Calculated properties

unsupported (101) nanosheet comprising 8 cationic layers of orthorhombic Pca21-HfO₂, [001] polar axis, 1×2 in-plane cell, 3 F⁻ per 73 Å² cell added to the positive side, each paired with one F replacing O on the negative side
functional: r2SCAN on r2SCAN+rVV10 geometries
remark: not checked against measurements; includes the effect of the field from its faces' net charge; the bare film is only metastable
total-energy change from the pristine slab per charge pair introduced at the surfaces, with HF as reactant and H₂O as product (negative = exothermic): -3.611 eV

wurtzite gallium nitride (space group P6₃mc), defect pair of a Li interstitial defect and B incorporated on the Ga sublattice, charge +1, Cs symmetry, atom: the defect's Li, with 5 N, 1 B and 5 Ga as neighbours
functional: r2SCAN meta-GGA
on-site IFC along the stiffest principal axis (rest of the lattice fixed): 10.5 eV/Å²
on-site force constant along the intermediate principal axis (all other atoms fixed): 7.90 eV/Å²
self-force constant along the softest principal axis with the rest of the lattice frozen: 4.85 eV/Å²